According to RPBE, Pt_4 cluster on the clean TaC(100) surface (lowest-energy geometry found, no chemical reaction with the support) (remark: the same calculation in r2SCAN+rVV10 missed its lab check) has an E_b/n relative to isolated adatoms (positive = attractive) of 0.41 eV, a detachment energy of one atom to an isolated adatom of 0.64 eV, an energy per atom relative to the bulk metal of 0.26 eV, a cluster binding energy per atom with respect to atoms in vacuum (> 0 if bound) of 4.57 eV and an E_2 + E_2 − E_N (adsorbed clusters, N the total number of atoms) of 0.67 eV.
According to r²SCAN+rVV10, a 6-atom Bi cluster on Mo(110) (lowest form found, unreacted with the surface) (remark: this method missed its lab check) has an E_b/n relative to isolated adatoms (positive = attractive) of -0.08 eV, a cluster binding energy per atom with respect to atoms in vacuum (> 0 if bound) of 4.32 eV, an E_4 + E_2 − E_N (adsorbed clusters, N the total number of atoms) of 0.23 eV and an E_3 + E_3 − E_N (adsorbed clusters, N the total number of atoms) of 0.24 eV.
At the DFT (PBEsol) level, a 3-atom Cu cluster on bare TiN(111), ending in Ti (lowest form found, unreacted with the surface) (remark: the same calculation in r2SCAN+rVV10 missed its lab check; the program warned about an electronic state; the slab's magnetism may be an artefact) shows an E_b/n relative to isolated adatoms (positive = attractive) of 0.20 eV and a detachment energy of one atom to an isolated adatom of 0.38 eV.
According to DFT (PBEsol), Au_2 on bare Si(100)-p(2×2) featuring buckled surface dimers, no passivation (lowest-energy geometry found, no chemical reaction with the support) (remark: the same calculation in r2SCAN+rVV10 missed its lab check; may include a change of the surface itself; a much lower form may have been missed) has an E_b/n relative to isolated adatoms (positive = attractive) of 0.06 eV, a detachment energy of one atom to an isolated adatom of 0.12 eV, an energy per atom relative to the bulk metal of 0.08 eV and a cluster binding energy per atom with respect to atoms in vacuum (> 0 if bound) of 3.65 eV.
At the DFT (PBEsol) level, Al ad-cluster of 6 atoms on Cu(100) (lowest-energy geometry found, no chemical reaction with the support) (remark: the same calculation in r2SCAN+rVV10 missed its lab check; a larger cell may hold a lower, longer shape) shows an E_b/n relative to isolated adatoms (positive = attractive) of 0.26 eV, a detachment energy of one atom to an isolated adatom of 0.52 eV, an energy per atom relative to the bulk metal of -0.29 eV, a cluster binding energy per atom with respect to atoms in vacuum (> 0 if bound) of 4.10 eV, an E_4 + E_2 − E_N (adsorbed clusters, N the total number of atoms) of 0.57 eV and an E_3 + E_3 − E_N (adsorbed clusters, N the total number of atoms) of 0.82 eV.
According to r²SCAN+rVV10, Mo ad-cluster of 6 atoms on Ag(111) (lowest-energy geometry found, no chemical reaction with the support) (remark: this method missed its lab check; rests on an intact structure that is metastable against reacting with the surface) has an E_b/n relative to isolated adatoms (positive = attractive) of 1.71 eV, an energy per atom relative to the bulk metal of 2.33 eV, a cluster binding energy per atom with respect to atoms in vacuum (> 0 if bound) of 3.66 eV, an E_4 + E_2 − E_N (adsorbed clusters, N the total number of atoms) of 2.04 eV and an E_3 + E_3 − E_N (adsorbed clusters, N the total number of atoms) of 2.55 eV.
At the r²SCAN+rVV10 level, a 5-atom Mo cluster on β-Si3N4(10-10) with 4.5 NH2 and 4.5 NH per nm² (lowest form found, unreacted with the surface) (remark: this method missed its lab check; may include a change of the surface itself; rests on an intact structure that is metastable against reacting with the surface) shows an E_b/n relative to isolated adatoms (positive = attractive) of 2.38 eV and a detachment energy of one atom to an isolated adatom of 3.49 eV.
At the HSE06+D3(BJ)//r²SCAN+rVV10 level, the Cu_2 cluster on H-terminated 4H-SiC(0001) (one H per top-layer Si atom) (lowest-energy geometry found, no chemical reaction with the support) (remark: the same calculation in r2SCAN+rVV10 missed its lab check; rests on an intact structure that is metastable against reacting with the surface) shows an E_b/n relative to isolated adatoms (positive = attractive) of 0.92 eV, a detachment energy of one atom to an isolated adatom of 1.85 eV and a cluster binding energy per atom with respect to atoms in vacuum (> 0 if bound) of 1.38 eV.